{"compound": "Sb8Se5STe6", "space_group": "Cm", "method": "N12", "remark": "doubtful: it includes the strain energy of another functional's geometry", "E_mix (ref. Sb4Se3Te3 and Sb4S3Te3, both R3m) [meV/atom]": -1.077}